Formula; Case; Method; Remark; Result
splitting of IrCl(CO)3* into IrCl(CO)2* and CO* on the (111) face of iridium with preadsorbed silicon at 7.8 × 10¹⁴ cm⁻²; surface cell area 1.03 nm²; harmonic transition-state theory on r²SCAN+rVV10//rev-vdW-DF2; "the same calculation in rev-vdW-DF2 missed its lab check on clean surfaces' barriers; the barrier may be far too high, as the path may not begin at the reactant's lowest pose; only an estimate, as no saddle converged; may be too fast, as any rise to the separated fragments isn't counted"; log10 of the reaction probability per collision from the gas (300 °C) 0.0
reaction Ru(cod)(CO)3* → Ru(CO)3* + cod* on Ru(0001) precovered with 7.5 CO per nm²; 1.59 nm² cell, cod: 1,5-cyclooctadiene; harmonic transition-state theory on r²SCAN+rVV10//rev-vdW-DF2; "the same calculation in rev-vdW-DF2 missed its lab check on clean surfaces' barriers; only an estimate, as no saddle converged; may be too fast, as any rise to the separated fragments isn't counted"; log10 of the reaction probability per collision from the gas (300 °C, if the layer doesn't block it) 0.0
reaction CH3OH* → CH3* + OH* on Rh(211) precovered with 1.7 hfac per nm²; 1.78 nm² cell, hfac: hexafluoroacetylacetonate; harmonic transition-state theory on RPBE//rev-vdW-DF2; "the layer has a lower arrangement that the search missed; the search may have missed a lower arrangement of the layer; any barrier to entering the layer is left out"; log10 of the reaction probability per collision from the gas (300 °C, if the layer doesn't block it) -12.6
CH3OH* dissociation to CH2OH* + H* on O/Mo(110) with 8.0 O atoms/nm²; surface cell area 1.12 nm²; harmonic transition-state theory on optB88-vdW//rev-vdW-DF2; "the same calculation in rev-vdW-DF2 missed its lab check on clean surfaces' barriers; any barrier to entering the layer is left out"; log10 of the reaction probability per collision from the gas (300 °C, if the layer doesn't block it) -6.2